We ran LAK on r²SCAN geometries on interstitial H (charge 0; as H on metal; nearest metals Zn at 1.7 Å, Zn at 1.7 Å, Ga at 3.0 Å, Zn at 3.3 Å and In at 3.4 Å) in low-density non-crystalline InGaZnO₄ (mass density 5.53 g/cm³) (remark: not checked against measurements; a learned potential made the glass; the structure isn't a minimum in HSE06; this form is never the stable one in HSE06) and found that its square root of the second central moment of the full EPR spectrum due to In, Ga and H hyperfine interactions is 11.6 mT, its root-mean-square width of the entire electron spin resonance spectrum arising from indium, gallium and hydrogen hyperfine interactions (neglecting the nucleus that broadens it most) is 5.0 mT and its spin participation number divided by the number of atoms in the cell (N ≈ 170) is 0.059.